DFT results

C₁₃H₁₃ClO₅ [#5] by r²SCAN+rVV10 => me* (DOS) 16 m0, conduction band effective density of states Nc at 300 K 1.6e+21 per cm³, CB1–CB2 separation 0.03 eV, valence-band hole effective mass 25 m0, hole DOS effective mass 15 m0, effective density of states in the valence band at 300 K 1.4e+21 per cm³
lead gold chloride PbAu₂Cl₈ [#97] by r²SCAN+rVV10 => me* (DOS) 2.3 m0, conduction band effective density of states Nc at 300 K 8.8e+19 per cm³, CB1–CB2 separation 0.00 eV, valence-band hole effective mass 3.3 m0, hole DOS effective mass 4.4 m0, effective density of states in the valence band at 300 K 2.3e+20 per cm³
langasite (La₃Ga₅SiO₁₄) [#143] by DFT-r2SCAN => me* (DOS) 0.44 m0, conduction band effective density of states Nc at 300 K 7.4e+18 per cm³, CB1–CB2 separation 0.80 eV, valence-band hole effective mass 6.4 m0, hole DOS effective mass 13 m0, effective density of states in the valence band at 300 K 1.2e+21 per cm³
RbMgCrCl6 [P312] by r²SCAN+U+rVV10 => me* (DOS) 9.8 m0, conduction band effective density of states Nc at 300 K 7.7e+20 per cm³, energy of the next same-spin conduction band above the lowest conduction band 0.00 eV, exchange splitting between the conduction band minima of the two spin channels 1.29 eV, valence-band hole effective mass 8.6 m0, hole DOS effective mass 5.5 m0
Al₂Ga₃P₃S₃ [#25] by DFT-r2SCAN => me* (DOS) 0.53 m0, conduction band effective density of states Nc at 300 K 9.7e+18 per cm³, CB1–CB2 separation 0.17 eV, valence-band hole effective mass 1.3 m0, hole DOS effective mass 3.3 m0, effective density of states in the valence band at 300 K 1.5e+20 per cm³
yttrium titanium molybdenum oxide Y₂TiMoO₈ [#82] by DFT-r2SCAN => me* (DOS) 6.7 m0, conduction band effective density of states Nc at 300 K 4.4e+20 per cm³, CB1–CB2 separation 0.20 eV, valence-band hole effective mass 4.1 m0, hole DOS effective mass 7.4 m0, effective density of states in the valence band at 300 K 5.1e+20 per cm³
sodium cerium chloride Na₂Ce₂Cl₇ [#44] by r²SCAN+U => me* (DOS) 18 m0, conduction band effective density of states Nc at 300 K 1.8e+21 per cm³, energy of the next same-spin conduction band above the lowest conduction band 0.09 eV, exchange splitting between the conduction band minima of the two spin channels 0.33 eV, valence-band hole effective mass 36 m0, hole DOS effective mass 14 m0
C10H20N6NiO8S2 [P-1] by r²SCAN+rVV10 => me* (DOS) 8.9 m0, conduction band effective density of states Nc at 300 K 6.7e+20 per cm³, CB1–CB2 separation 1.69 eV, valence-band hole effective mass 12 m0, hole DOS effective mass 13 m0, effective density of states in the valence band at 300 K 1.2e+21 per cm³
potassium barium neptunium sulfide K₂BaNpS₄ [#10] by r²SCAN+rVV10 => me* (DOS) 9.7 m0, conduction band effective density of states Nc at 300 K 7.6e+20 per cm³, energy of the next same-spin conduction band above the lowest conduction band 0.00 eV, exchange splitting between the conduction band minima of the two spin channels 0.90 eV, valence-band hole effective mass 2.3 m0, hole DOS effective mass 2.1 m0
Ba₂Ge₂Se₅ [#62] by r²SCAN+rVV10 => me* (DOS) 1.7 m0, conduction band effective density of states Nc at 300 K 5.6e+19 per cm³, CB1–CB2 separation 0.00 eV, valence-band hole effective mass 1.6 m0, hole DOS effective mass 3.6 m0, effective density of states in the valence band at 300 K 1.7e+20 per cm³
Ba3Cu2PuO9 [C2/m] by DFT-r2SCAN => me* (DOS) 2.8 m0, conduction band effective density of states Nc at 300 K 1.1e+20 per cm³, energy of the next same-spin conduction band above the lowest conduction band 0.10 eV, valence-band hole effective mass 1.9 m0, hole DOS effective mass 3.5 m0, effective density of states in the valence band at 300 K 1.7e+20 per cm³
cesium arsenide CsAs [#189] by r²SCAN+rVV10 => me* (DOS) 2.7 m0, conduction band effective density of states Nc at 300 K 1.1e+20 per cm³, CB1–CB2 separation 0.02 eV, valence-band hole effective mass 0.94 m0, hole DOS effective mass 1.8 m0, effective density of states in the valence band at 300 K 6e+19 per cm³
KAgTeBr6 [P312] by r²SCAN+rVV10 => me* (DOS) 2.8 m0, conduction band effective density of states Nc at 300 K 1.2e+20 per cm³, CB1–CB2 separation 0.08 eV, valence-band hole effective mass 4.6 m0, hole DOS effective mass 7.6 m0, effective density of states in the valence band at 300 K 5.3e+20 per cm³
Pb₂Rb₃Br₂Cl₅ [#139] by r²SCAN+rVV10 => me* (DOS) 0.97 m0, conduction band effective density of states Nc at 300 K 2.4e+19 per cm³, CB1–CB2 separation 0.00 eV, valence-band hole effective mass 0.40 m0, hole DOS effective mass 0.85 m0, effective density of states in the valence band at 300 K 2e+19 per cm³
Ba₂H₃At [#164] by DFT-r2SCAN => me* (DOS) 2.2 m0, conduction band effective density of states Nc at 300 K 8.4e+19 per cm³, CB1–CB2 separation 0.39 eV, valence-band hole effective mass 0.50 m0, hole DOS effective mass 0.88 m0, effective density of states in the valence band at 300 K 2.1e+19 per cm³
barium yttrium cobalt oxide Ba₄YCo₃O₁₂ [#8] by r²SCAN+U => me* (DOS) 8.5 m0, conduction band effective density of states Nc at 300 K 6.2e+20 per cm³, energy of the next same-spin conduction band above the lowest conduction band 0.21 eV, exchange splitting between the conduction band minima of the two spin channels 0.81 eV, valence-band hole effective mass 4.2 m0, hole DOS effective mass 4.5 m0